Relaxed structures from a DFT study of interstitial O near the interface of amorphous HfO2 on amorphous InGaZn4O7

They can include metastable forms and reference structures, such as a clean host or a free molecule. Learned potentials proposed many of the starting structures, and made any amorphous part.

A periodic cell (Ga11Hf40In11O158Zn44, charge +2), relaxed in r2SCAN:
264
Lattice="11 0 0 0 11 0 0 0 26.5684" pbc="T T T"
O 4.467 8.603 0.085
O 10.989 7.12 0.557
O 2.999 6.48 0.658
In 1.503 2.557 0.864
O 6.806 8.967 0.936
O 9.761 9.487 0.923
Zn 7.37 7.106 1.113
O 1.956 10.015 1.133
Zn 0.146 10.827 1.067
O 6.204 5.541 1.278
Zn 2.933 8.394 1.418
Zn 5.908 1.816 1.478
O 1.334 4.512 1.49
O 5.227 10.988 1.488
In 8.021 10.504 1.616
O 10.872 1.591 2.034
Zn 4.462 5.995 1.989
Zn 3.363 0.081 2.078
Zn 10.174 7.908 2.209
O 7.814 1.459 2.258
O 2.637 1.85 2.48
Zn 5.569 9.146 2.527
O 5.37 3.285 2.572
O 8.899 4.137 2.683
Zn 6.925 4.377 2.701
Ga 9.301 2.375 2.781
O 8.424 7.259 2.789
O 4.245 7.814 2.847
Zn 1.47 5.202 3.247
O 3.457 5.439 3.618
O 7.054 9.979 3.597
Zn 0.985 1.852 3.73
O 0.106 6.529 3.656
In 3.726 3.227 3.759
O 10.265 9.194 3.928
O 3.971 10.576 3.949
In 9.03 5.723 4.138
Zn 5.761 0.237 4.394
O 1.711 3.541 4.444
O 9.944 1.887 4.52
O 2.185 8.374 4.547
Zn 8.216 8.727 4.506
O 7.074 4.888 4.625
Ga 3.615 7.068 4.598
Zn 10.136 10.956 4.742
Ga 0.401 7.968 4.788
O 5.018 2.063 5.033
O 1.27 0.319 5.097
Ga 2.739 10.052 5.154
Zn 6.358 3.369 5.486
O 8.261 7.208 5.684
O 5.047 7.407 5.699
Zn 1.034 4.696 5.935
O 10.037 4.972 5.873
Zn 9.544 3.079 6.113
Zn 6.507 6.15 6.096
O 8.873 10.389 6.109
O 2.363 6.11 6.265
O 5.987 10.858 6.389
O 0.077 7.944 6.59
Ga 1.165 1.363 6.657
O 7.751 2.427 6.737
Zn 4.655 1.324 6.78
Zn 5.35 8.996 6.753
Ga 7.672 0.512 6.939
O 0.439 3.007 6.939
O 5.325 4.508 6.877
O 3.285 9.522 6.873
In 9.447 6.577 7.339
O 2.834 1.154 7.417
Zn 10.18 9.572 7.38
Zn 3.683 5.3 7.481
Zn 1.97 7.662 7.56
O 0.078 0.309 7.717
O 7.601 5.533 7.971
In 6.552 3.663 8.426
O 6.33 8.361 8.365
O 5.205 2.028 8.522
Ga 2.641 10.473 8.465
Zn 0.61 3.894 8.738
O 7.686 0.281 8.755
O 10.658 5.584 8.759
O 3.476 6.912 8.849
O 9.387 8.399 8.773
O 1.454 9.088 8.847
O 2.575 4.168 8.884
Zn 3.28 2.375 9.216
Zn 4.606 8.378 9.447
Ga 0.202 0.936 9.458
Zn 5.729 0.533 9.602
In 6.692 6.471 9.591
O 4.169 10.266 9.603
O 2.007 0.774 9.838
In 7.705 9.354 9.817
O 10.662 2.61 9.852
O 5.306 4.911 10.038
In 10.936 8.948 10.314
Zn 8.222 1.365 10.423
O 7.316 3.131 10.424
In 3.253 5.526 10.447
O 10.082 10.871 10.404
Ga 10.235 5.926 10.489
O 8.375 6.132 10.884
O 6.019 7.997 10.87
O 3.986 2.143 11.063
O 0.492 7.119 11.12
O 6.864 10.971 11.094
Zn 5.511 3.363 11.369
In 3.29 0.014 11.523
Zn 8.361 4.276 11.642
O 8.908 8.878 11.552
Zn 10.732 2.644 11.817
O 10.35 4.565 11.751
O 1.536 9.824 11.957
O 2.231 4.63 12.078
O 3.645 6.907 12.133
Zn 2.008 7.98 12.208
O 9.027 1.603 12.266
Zn 9.401 10.641 12.272
Zn 2.644 2.694 12.433
Zn 8.215 7.371 12.53
Ga 5.122 7.951 12.545
O 4.649 9.737 12.616
Zn 6.326 10.77 12.934
Zn 0.571 5.452 13.047
O 0.939 1.892 13.091
O 5.08 4.045 13.171
O 3.638 0.968 13.456
O 6.465 7.036 13.461
O 8.118 4.088 13.592
Zn 3.433 5.162 13.609
O 6.414 1.629 13.698
Zn 1.02 10.934 13.682
Ga 8.155 2.234 13.809
O 1.291 7.169 13.834
O 9.455 6.63 13.869
Zn 6.404 5.081 14.04
O 10.149 10.011 13.966
Zn 10.6 8.128 14.224
O 7.078 9.593 14.334
O 2.897 3.256 14.419
O 10.98 4.319 14.64
Zn 4.045 10.308 14.588
Hf 4.721 2.272 14.665
O 4.454 8.237 14.806
O 2.166 9.793 14.89
O 9.174 1.453 15.102
Hf 1.112 2.749 15.176
Hf 9.233 5.156 15.257
O 3.056 5.841 15.435
Hf 2.528 7.811 15.398
Hf 8.663 10.344 15.394
Hf 6.475 7.853 15.527
O 0.885 0.845 15.603
O 7.27 5.901 15.65
O 4.597 0.734 16.039
O 5.178 3.83 16.011
O 0.42 8.338 16.099
O 8.543 8.381 16.098
O 7.255 0.546 16.34
O 8.223 3.677 16.293
Hf 1.184 10.3 16.835
O 2.156 3.277 16.905
O 5.314 6.551 17.008
O 5.854 9.109 17.02
O 10.634 2.699 17.088
Hf 3.529 4.768 17.096
O 9.804 5.939 17.069
O 9.766 10.695 17.128
Hf 8.596 1.827 17.177
O 2.769 8.757 17.224
Hf 6.66 4.694 17.378
Hf 10.054 7.855 17.46
Hf 5.724 0.101 17.619
O 10.684 3.738 18.139
O 1.847 0.598 18.155
Hf 4.423 7.944 18.174
O 7.271 2.89 18.349
O 2.997 6.267 18.401
O 4.958 4.299 18.523
Hf 1.164 2.355 18.628
O 0.196 9.338 18.607
O 7.536 0.35 18.823
O 7.691 5.862 18.782
O 8.651 8.517 18.794
O 4.633 9.912 18.944
O 9.871 1.413 19.05
O 5.1 1.529 19.201
O 0.235 6.785 19.233
Hf 9.567 5.218 19.281
O 2.396 3.839 19.366
Hf 9.319 10.366 19.4
O 5.583 7.433 19.811
Hf 4.258 3.285 20.12
Hf 1.849 5.713 20.15
Hf 7.237 2.041 20.253
O 8.747 3.68 20.317
Hf 7.607 7.632 20.261
O 9.265 1.269 20.398
Hf 1.09 8.865 20.351
O 0.771 2.074 20.598
O 2.403 10.366 20.633
Hf 4.39 10.985 20.571
O 2.702 7.609 20.725
O 10.988 4.718 20.776
O 9.003 6.429 20.966
O 10.814 10.335 20.992
O 6 3.448 21.078
O 8.293 9.532 21.084
O 3.432 1.696 21.237
O 3.66 5.096 21.236
O 6.266 0.52 21.331
Hf 10.139 2.886 21.604
Hf 4.72 7.312 21.671
Hf 1.648 0.793 21.926
O 4.756 9.445 21.867
O 0.051 7.973 21.994
O 6.74 7.971 22.146
O 1.454 5.911 22.362
O 8.028 2.492 22.467
O 5.858 5.845 22.61
Hf 10.223 6.009 22.588
Hf 6.645 10.032 22.649
O 10.858 1.225 22.906
O 1.788 3.19 22.937
Hf 6.65 4.04 22.949
Hf 10.05 9.809 22.886
O 1.494 9.768 23.062
O 10.384 4.025 23.241
Hf 2.991 4.637 23.165
O 3.671 7.298 23.39
Hf 1.656 7.725 23.415
O 8.388 10.842 23.435
O 8.327 5.456 23.48
O 4.701 3.47 23.591
O 9 8.15 23.67
O 2.377 0.966 23.871
Hf 7.157 7.076 24.08
O 5.835 0.604 24.156
Hf 0.605 2.451 24.524
O 0.066 6.766 24.482
O 6.205 8.914 24.475
Hf 7.847 1.407 24.625
O 10.755 9.746 24.836
Hf 4.14 1.887 24.851
O 7.254 3.477 24.892
Zn 9.205 4.091 24.929
O 2.533 5.641 24.866
O 9.612 2.082 25.085
O 5.672 6.088 25.218
Hf 1.897 10.42 25.164
O 2.201 8.384 25.256
Hf 3.97 7.116 25.489
O 2.487 2.919 25.592
O 3.783 0.023 25.726
Hf 9.911 8.107 25.678
O 0.058 4.094 25.765
O 8.222 7.066 25.895
O 0.852 0.937 26.087
Hf 5.655 10.159 26.052
O 7.427 0.297 26.249
Zn 5.985 4.374 26.234
O 5.211 2.579 26.362
Hf 1.154 5.66 26.415

A periodic cell (Ga11Hf40In11O158Zn44, charge +2), relaxed in r2SCAN:
264
Lattice="11 0 0 0 11 0 0 0 26.5684" pbc="T T T"
O 4.413 8.561 0.084
O 2.962 6.433 0.618
O 10.969 7.1 0.593
In 1.225 2.629 0.808
O 9.693 9.48 0.939
O 6.74 8.954 0.963
Zn 0.087 10.814 1.014
Zn 7.311 7.096 1.14
O 1.873 9.979 1.095
O 6.139 5.538 1.311
Zn 5.83 1.773 1.427
Zn 2.859 8.361 1.371
O 1.354 4.545 1.458
O 5.125 10.957 1.504
In 7.958 10.488 1.646
Zn 3.253 0.1 2.022
O 10.74 1.556 2.004
Zn 4.392 5.994 1.986
Zn 10.141 7.907 2.213
O 7.7 1.424 2.352
O 2.5 1.875 2.362
O 5.334 3.244 2.549
Zn 5.469 9.153 2.536
O 8.852 4.115 2.668
Zn 6.871 4.357 2.702
Ga 9.201 2.344 2.804
O 8.391 7.249 2.803
O 4.153 7.81 2.839
Zn 1.439 5.208 3.223
O 3.42 5.421 3.624
O 6.982 9.944 3.611
Zn 0.92 1.838 3.689
In 3.653 3.19 3.676
O 0.077 6.521 3.666
O 10.223 9.182 3.932
O 3.9 10.618 3.925
In 9.008 5.697 4.125
Zn 5.711 0.257 4.358
O 1.66 3.524 4.407
O 9.914 1.879 4.518
Zn 8.164 8.68 4.461
O 7.051 4.88 4.614
Ga 3.57 7.059 4.598
O 2.147 8.375 4.568
Zn 10.104 10.944 4.737
Ga 0.366 7.966 4.793
O 4.957 2.076 5.011
O 1.232 0.322 5.086
Ga 2.707 10.056 5.148
Zn 6.297 3.373 5.462
O 8.242 7.196 5.681
O 5.021 7.413 5.677
Zn 1.025 4.687 5.906
O 10.025 4.964 5.861
Zn 9.528 3.076 6.108
Zn 6.489 6.159 6.068
O 8.864 10.409 6.125
O 2.346 6.11 6.259
O 5.968 10.868 6.369
Ga 1.155 1.359 6.647
O 0.062 7.956 6.602
O 7.728 2.437 6.723
Zn 5.345 9.002 6.727
Zn 4.638 1.327 6.76
Ga 7.647 0.523 6.93
O 0.429 3.003 6.928
O 5.339 4.539 6.874
O 3.267 9.525 6.87
In 9.451 6.572 7.318
O 2.826 1.158 7.411
Zn 10.152 9.585 7.38
Zn 3.685 5.312 7.455
Zn 1.968 7.678 7.554
O 0.115 0.287 7.741
O 7.638 5.526 7.974
O 6.341 8.368 8.341
In 6.58 3.667 8.398
O 5.223 2.038 8.493
Ga 2.653 10.478 8.47
O 7.698 0.29 8.749
Zn 0.643 3.904 8.712
O 10.702 5.604 8.729
O 3.495 6.924 8.836
O 9.384 8.408 8.786
O 2.604 4.175 8.868
O 1.489 9.08 8.89
Zn 3.312 2.385 9.192
Zn 4.628 8.39 9.423
Ga 0.252 0.939 9.471
Zn 5.764 0.561 9.596
In 6.724 6.488 9.567
O 4.207 10.28 9.591
O 10.723 2.621 9.848
In 7.704 9.37 9.825
O 2.058 0.793 9.852
O 5.346 4.93 10.017
In 10.924 8.951 10.304
Zn 8.268 1.374 10.415
O 7.367 3.144 10.392
In 3.302 5.533 10.422
O 10.132 10.893 10.438
Ga 10.263 5.934 10.45
O 8.413 6.16 10.868
O 6.06 8.021 10.854
O 4.061 2.17 11.037
O 0.508 7.129 11.13
O 6.902 10.999 11.102
Zn 5.585 3.399 11.354
In 3.377 0.05 11.518
Zn 8.399 4.298 11.616
O 8.934 8.915 11.562
O 10.397 4.586 11.725
Zn 10.781 2.669 11.806
O 1.627 9.855 11.958
O 2.273 4.674 12.061
O 3.711 6.937 12.128
Zn 2.072 8.005 12.143
O 9.086 1.64 12.247
Zn 9.419 10.665 12.313
Zn 2.744 2.742 12.388
Zn 8.273 7.387 12.52
Ga 5.184 7.996 12.54
O 4.729 9.785 12.62
Zn 0.592 5.593 12.969
Zn 6.418 10.785 12.964
O 1.012 1.879 13.086
O 5.172 4.117 13.133
O 3.682 1.025 13.455
O 6.525 7.1 13.478
O 8.183 4.139 13.56
Zn 3.526 5.246 13.569
Zn 1.049 10.875 13.599
O 6.474 1.669 13.661
Ga 8.205 2.287 13.779
O 9.544 6.686 13.843
O 1.348 7.288 13.807
O 10.2 10.068 14.011
Zn 6.48 5.122 14.068
O 3.02 3.347 14.347
Zn 10.632 8.192 14.33
O 7.178 9.655 14.41
O 0.063 4.385 14.572
Zn 4.105 10.386 14.61
Hf 4.824 2.324 14.653
O 4.504 8.347 14.811
O 9.206 1.45 15.034
Hf 1.218 2.868 14.981
O 2.172 10.003 15.005
Hf 9.318 5.25 15.265
O 3.127 5.951 15.408
Hf 2.585 7.89 15.356
Hf 6.585 7.912 15.543
Hf 8.74 10.404 15.533
O 0.766 0.905 15.736
O 7.367 5.951 15.667
O 4.721 0.785 16.005
O 5.262 3.889 15.969
O 0.511 8.359 16.148
O 8.327 3.708 16.185
O 8.663 8.404 16.181
O 7.382 0.661 16.438
O 0.1 1.953 16.559
O 2.127 3.532 16.773
O 5.355 6.538 16.994
O 5.98 9.122 17.043
Hf 1.452 10.282 17.049
Hf 8.881 1.997 17.109
Hf 3.617 4.914 17.109
O 9.975 5.913 17.06
O 2.907 8.794 17.207
O 9.739 10.839 17.32
Hf 6.736 4.649 17.39
Hf 5.826 0.149 17.639
Hf 10.187 7.828 17.574
O 2.237 0.801 17.982
O 10.301 3.394 18.235
Hf 4.545 7.941 18.197
Hf 1.19 2.473 18.347
O 7.412 2.871 18.307
O 4.997 4.258 18.513
O 3.088 6.322 18.477
O 0.434 9.291 18.599
O 7.78 5.827 18.725
O 7.529 0.279 18.929
O 4.699 9.908 18.922
O 8.862 8.54 18.958
O 10.888 0.996 19.187
O 5.161 1.508 19.2
O 2.353 3.829 19.331
Hf 9.599 5.015 19.282
O 0.272 6.722 19.309
Hf 9.333 10.533 19.545
O 5.64 7.414 19.847
Hf 4.245 3.234 20.125
O 0.471 1.771 20.309
Hf 7.229 1.962 20.252
Hf 1.819 5.594 20.282
Hf 7.691 7.62 20.321
Hf 1.07 8.727 20.429
O 8.629 3.636 20.468
O 2.401 10.249 20.611
Hf 4.378 10.948 20.55
O 8.97 1.106 20.808
O 10.943 4.587 20.824
O 2.65 7.474 20.929
O 8.972 6.332 21.025
O 3.321 1.628 21.127
O 5.959 3.374 21.124
O 10.856 10.222 21.083
O 8.329 9.483 21.233
O 3.551 4.858 21.348
O 6.188 0.506 21.397
Hf 9.947 2.712 21.668
Hf 4.728 7.295 21.723
O 4.767 9.403 21.832
Hf 1.591 0.638 21.931
O 0.027 7.827 22.066
O 6.747 7.937 22.188
O 1.397 5.711 22.435
O 1.465 2.861 22.561
O 5.832 5.824 22.634
Hf 10.17 5.888 22.622
O 7.968 2.516 22.728
Hf 6.638 9.999 22.661
O 10.767 1.002 22.944
Hf 9.979 9.781 22.925
Hf 6.551 3.999 23.01
O 1.487 9.642 23.082
Hf 2.744 4.262 23.243
O 10.31 3.891 23.333
O 3.725 7.465 23.447
Hf 1.674 7.572 23.424
O 4.623 3.361 23.539
O 8.299 5.405 23.567
O 8.324 10.787 23.565
O 8.976 8.113 23.745
O 2.386 0.828 23.813
Hf 7.149 7.046 24.119
O 5.775 0.594 24.202
Hf 0.48 2.34 24.439
O 0.013 6.657 24.543
O 6.185 8.893 24.506
Hf 7.785 1.406 24.668
Hf 4.108 1.777 24.814
O 2.497 5.681 24.751
O 10.725 9.744 24.897
O 2.403 3.066 25.045
O 7.154 3.455 25.024
Zn 9.133 4.038 25.007
O 9.563 2.015 25.19
O 5.661 6.039 25.241
Hf 1.854 10.314 25.153
O 2.094 8.285 25.302
Hf 3.975 7.074 25.464
Hf 9.887 8.073 25.7
O 3.725 10.956 25.742
O 0.063 3.997 25.847
O 8.19 7.055 25.954
O 0.918 0.977 26.068
Hf 5.604 10.117 26.071
O 7.297 0.351 26.343
Zn 5.886 4.334 26.3
Hf 1.133 5.692 26.348
O 4.964 2.589 26.391

A periodic cell (Ga11Hf40In11O158Zn44, charge +2), relaxed in HSE06:
264
Lattice="11 0 0 0 11 0 0 0 26.5684" pbc="T T T"
O 4.41 8.573 0.122
O 10.958 7.082 0.559
O 2.948 6.454 0.657
In 1.534 2.481 0.846
O 6.774 8.934 0.939
O 9.739 9.461 0.899
Zn 7.345 7.072 1.12
Zn 0.18 10.765 1.053
O 6.178 5.505 1.295
Zn 5.909 1.776 1.465
O 1.333 4.439 1.464
Zn 2.884 8.351 1.457
O 1.889 9.948 1.471
O 5.193 10.958 1.504
In 8.002 10.469 1.577
O 10.903 1.564 2.002
Zn 4.442 5.995 1.982
Zn 3.347 0.042 2.165
O 7.849 1.413 2.23
Zn 10.188 7.896 2.206
O 2.658 1.845 2.478
Zn 5.552 9.133 2.535
O 5.418 3.214 2.618
Ga 9.329 2.34 2.733
O 8.915 4.1 2.671
Zn 6.939 4.35 2.696
O 8.441 7.215 2.784
O 4.246 7.784 2.87
Zn 1.487 5.152 3.212
O 3.468 5.406 3.619
O 7.067 9.95 3.585
Zn 1.001 1.829 3.718
O 0.132 6.49 3.661
In 3.749 3.2 3.751
O 10.271 9.149 3.934
O 4.005 10.545 4.016
In 9.063 5.674 4.118
Zn 5.791 0.213 4.417
O 1.74 3.512 4.438
Zn 8.226 8.64 4.411
O 9.97 1.862 4.479
O 7.113 4.86 4.617
Ga 3.632 7.038 4.6
O 2.2 8.336 4.596
Zn 10.145 10.928 4.717
Ga 0.415 7.931 4.788
O 1.288 0.293 5.108
O 5.025 2.058 5.051
Ga 2.745 10.018 5.178
Zn 6.375 3.354 5.484
O 8.294 7.174 5.665
O 5.062 7.382 5.7
Zn 1.062 4.661 5.919
O 10.062 4.941 5.855
Zn 9.578 3.043 6.08
Zn 6.537 6.134 6.062
O 8.921 10.433 6.128
O 2.382 6.077 6.28
O 6.022 10.848 6.407
O 0.09 7.924 6.592
Ga 1.194 1.327 6.667
O 7.779 2.42 6.743
Zn 5.37 8.979 6.744
Zn 4.679 1.31 6.788
Ga 7.699 0.514 6.95
O 0.463 2.967 6.936
O 5.372 4.508 6.886
O 3.298 9.495 6.897
In 9.476 6.543 7.306
O 2.862 1.124 7.422
Zn 10.182 9.559 7.357
Zn 3.718 5.291 7.48
Zn 2.001 7.653 7.557
O 0.159 0.258 7.758
O 7.648 5.519 7.979
In 6.596 3.659 8.41
O 6.354 8.35 8.362
O 5.247 2.031 8.525
Ga 2.668 10.455 8.484
Zn 0.651 3.881 8.724
O 10.684 5.569 8.732
O 7.723 0.267 8.763
O 9.389 8.398 8.763
O 2.618 4.154 8.896
O 3.515 6.897 8.86
O 1.507 9.056 8.895
Zn 3.326 2.362 9.213
Zn 4.635 8.374 9.443
Ga 0.275 0.918 9.481
Zn 5.775 0.525 9.591
In 6.725 6.475 9.561
O 4.216 10.265 9.602
In 7.709 9.353 9.813
O 2.077 0.774 9.852
O 10.751 2.592 9.868
O 5.356 4.92 10.03
In 10.909 8.935 10.258
Zn 8.26 1.363 10.423
O 7.357 3.13 10.396
In 3.317 5.511 10.436
Ga 10.256 5.925 10.448
O 10.166 10.873 10.449
O 8.407 6.145 10.851
O 6.072 7.999 10.852
O 4.029 2.151 11.078
O 0.483 7.137 11.094
O 6.913 10.986 11.103
Zn 5.56 3.371 11.356
In 3.376 0.044 11.526
O 8.924 8.905 11.525
Zn 8.399 4.291 11.597
O 10.39 4.574 11.72
Zn 10.768 2.651 11.825
O 1.65 9.86 11.96
O 2.264 4.666 12.066
O 3.704 6.942 12.096
Zn 2.051 7.993 12.098
O 9.071 1.624 12.258
Zn 9.41 10.64 12.294
Zn 2.706 2.73 12.437
Zn 8.239 7.394 12.484
Ga 5.16 8.014 12.516
O 4.717 9.796 12.597
Zn 0.565 5.561 12.991
Zn 6.377 10.81 12.961
O 0.976 1.878 13.143
O 5.112 4.098 13.141
O 3.661 1.013 13.493
O 8.134 4.136 13.535
O 6.498 7.135 13.459
Zn 3.473 5.231 13.581
Zn 1.055 10.873 13.583
O 6.44 1.686 13.68
Ga 8.172 2.284 13.764
O 9.527 6.69 13.79
O 1.347 7.269 13.758
Zn 6.431 5.152 13.99
O 10.199 10.051 13.991
Zn 10.647 8.169 14.293
O 2.945 3.326 14.402
O 7.148 9.713 14.418
O 10.988 4.371 14.618
Hf 4.781 2.337 14.665
Zn 4.05 10.401 14.668
O 4.471 8.384 14.793
O 2.094 10.016 15.033
O 9.106 1.462 15.076
Hf 1.146 2.859 15.067
Hf 9.23 5.295 15.217
Hf 2.553 7.894 15.337
O 3.075 5.944 15.4
Hf 6.529 7.933 15.537
Hf 8.756 10.34 15.514
O 7.251 5.955 15.608
O 0.656 0.938 15.818
O 4.796 0.807 16.033
O 5.156 3.901 15.981
O 0.555 8.179 16.114
O 8.548 8.344 16.089
O 8.194 3.776 16.173
O 7.587 0.503 16.717
O 10.991 1.902 16.656
O 2.045 3.464 16.846
O 9.765 5.969 17
O 5.305 6.577 16.997
Hf 8.814 2.156 17.1
Hf 3.499 4.887 17.088
O 5.906 9.128 17.074
Hf 1.242 10.213 17.051
O 2.86 8.8 17.168
O 10.056 10.189 17.169
Hf 6.631 4.734 17.345
Hf 10.184 7.853 17.541
Hf 5.825 0.111 17.697
O 1.798 0.725 18.17
O 10.25 3.534 18.173
Hf 4.444 7.985 18.175
O 7.306 2.857 18.296
O 2.989 6.344 18.422
Hf 1.004 2.505 18.516
O 4.931 4.326 18.466
O 0.554 9.094 18.735
O 7.639 5.833 18.761
O 8.725 8.397 18.887
O 4.584 9.966 18.949
O 9.761 1.188 18.972
O 0.122 6.542 19.114
O 7.317 0.102 19.163
O 5.138 1.572 19.225
Hf 9.519 5.107 19.237
O 2.311 3.918 19.315
Hf 9.135 10.278 19.508
O 5.525 7.405 19.832
Hf 4.212 3.376 20.082
Hf 1.743 5.744 20.149
O 9.19 1.29 20.294
Hf 7.146 2.019 20.253
Hf 7.555 7.544 20.288
O 8.586 3.691 20.43
O 0.636 2.163 20.512
Hf 4.386 0.055 20.584
Hf 1.163 9.035 20.611
O 2.384 10.573 20.708
O 10.866 4.715 20.844
O 2.617 7.601 20.808
O 8.897 6.364 21.018
O 10.63 10.305 21.001
O 5.933 3.455 21.076
O 3.433 1.833 21.175
O 3.604 5.091 21.239
O 8.196 9.45 21.186
O 6.157 0.574 21.482
Hf 10.009 2.87 21.602
Hf 4.657 7.284 21.692
O 4.706 9.431 21.824
Hf 1.645 1.077 21.885
O 10.971 7.887 22.022
O 6.648 7.912 22.179
O 1.401 5.836 22.368
O 7.956 2.422 22.512
Hf 10.145 5.941 22.57
O 5.777 5.799 22.65
Hf 6.551 9.982 22.68
O 10.843 1.261 22.908
O 1.748 3.121 22.912
Hf 6.591 4 22.95
O 1.431 9.645 22.948
Hf 9.937 9.72 22.881
Hf 2.95 4.594 23.164
O 10.32 3.968 23.274
O 3.611 7.253 23.402
Hf 1.575 7.621 23.438
O 8.251 5.403 23.51
O 8.314 10.791 23.463
O 4.639 3.429 23.609
O 8.912 8.107 23.71
O 2.474 0.888 23.759
Hf 7.084 7.03 24.103
O 5.754 0.562 24.235
Hf 0.485 2.469 24.544
O 0.001 6.709 24.508
O 6.112 8.873 24.494
Hf 7.788 1.372 24.623
O 10.732 9.675 24.788
Hf 4.101 1.832 24.869
O 7.171 3.428 24.903
O 2.463 5.625 24.853
Zn 9.107 4.079 24.954
Hf 1.842 10.399 24.972
O 9.537 2.05 25.131
O 2.172 8.396 25.232
O 5.601 6.07 25.255
O 2.393 2.883 25.541
Hf 3.909 7.113 25.499
Hf 9.863 8.063 25.683
O 10.96 4.082 25.784
O 3.674 10.98 25.76
O 8.185 7.008 25.907
O 0.844 0.859 26.022
Hf 5.575 10.135 26.082
Zn 5.913 4.345 26.243
O 7.354 0.273 26.259
O 5.11 2.568 26.402
Hf 1.1 5.61 26.419
